Calculated properties

- PbHg3Se2Te2 (Cm): GLLB-SC mean electron mass 0.16 electron masses
- Cu4In3GaO8 (P2/m, #10), at 6 GPa: DFT (PBE) mean electron mass 0.49 electron masses
- YAlN2 (R-3m, #166): DFT (PBE) mean electron mass 0.32 electron masses
- Li2TaNbO6 (R3), +0.8% biaxial strain in the (0001) plane: DFT (PBEsol) (remark: doubtful) mean electron mass 1.32 electron masses
- CdZn5O6 (Cm, #8), -1% uniaxial strain along [100]: DFT (PBE) mean electron mass 0.10 electron masses
- rock salt CsF: PW91 mean electron mass 0.41 electron masses
- bismite (Bi2O3), +3% biaxial strain in the (010) plane: DFT (PBEsol) mean electron mass 0.70 electron masses
- LaAlO3 (I4/mcm): PW91 mean electron mass 0.56 electron masses
- GaAl3P2Sb2 (P-4m2, #115), +3% biaxial strain in the (001) plane, other dimensions held: DFT (PBE) mean electron mass 0.08 electron masses
- Mg2BeZnTe4 (R3m): DFT (PBE) mean electron mass 0.14 electron masses
- rock salt PbS, at 2 GPa: AM05 mean electron mass 0.13 electron masses [experiment: PbS (halite, Fm-3m) at ambient pressure: electron mass 0.16 m_e]
- SnSiO4 (P-6m2, #187), on the lattice of GeSiO4: r2SCAN meta-GGA mean electron mass 0.65 electron masses
- TmVO4 (I41/amd): DFT (PBE) (remark: doubtful: the gap is so narrow that the bands may be inverted) mean electron mass 7.20 electron masses
- SrPbZr2O6 (Pmm2, #25): PBE+U (remark: doubtful) mean electron mass 1.29 electron masses
- SnCdSe2 (R3m, #160): DFT-LDA mean electron mass 0.13 electron masses
- Ba3ZrTi2O9 (Amm2, #38), +2% biaxial strain in the (100) plane: WC mean electron mass 0.84 electron masses
- Rb4ZrSe4 (P-43m), +2% biaxial strain in the (110) plane: DFT (PBE) mean electron mass 0.46 electron masses
- 2H-WSe2: r2SCAN meta-GGA mean electron mass 0.48 electron masses
- GaN, ultrathin sheet: DFT (PBE) mean electron mass 0.24 electron masses
- BaCaTi2O6 (I-42m, #121), on the lattice of SrCaTi2O6: DFT (PBEsol) mean electron mass 1.12 electron masses
- Hf2GeSiO8 (Cmm2, #35): mBJ mean electron mass 0.78 electron masses
- Be2MgZn2O5 (Cm), -1.5% biaxial strain in the (001) plane: DFT (PBEsol) mean electron mass 0.35 electron masses
- NaLiTaNbO6 (R3, #146), +1.5% biaxial strain in the (0001) plane: vdW-DF-cx mean electron mass 0.99 electron masses
- ZrF4 (P2/c, #13): r2SCAN+D3(BJ) (remark: doubtful) mean electron mass 3.38 electron masses
- B1 ZnO, +1.6% biaxial strain in the (001) plane, other dimensions held: WC mean electron mass 0.17 electron masses [experiment: unstrained ZnO (P63mc): electron mass 0.27 m_e (mean value)]
- FeP2 (Pnnm, #58), on the lattice of FeAs2: DFT (PBE) mean electron mass 1.47 electron masses
- YGaO3 (R-3, #148), R-3 order with 43% unlike pairs: DFT (PBEsol) mean electron mass 0.30 electron masses
- low quartz (SiO2), +0.75% biaxial strain in the (0001) plane: DFT (PBE) mean electron mass 0.50 electron masses [experiment: SiO2 (amorphous): electron mass 0.5 m_e (film, tunnelling effective mass, thermally grown thin oxide, Fowler-Nordheim tunnelling)]
- Zr3N2O3 (Cmcm, #63), -1.2% biaxial strain in the (001) plane: DFT (PBE) mean electron mass 0.83 electron masses
- Al8As7Sb (Pmm2): DFT (PBE) mean electron mass 0.25 electron masses
- AlLuTa2O8 (P2, #3): r2SCAN meta-GGA mean electron mass 2.45 electron masses
- ZrSn3S8, ultrathin sheet: rSCAN mean electron mass 0.37 electron masses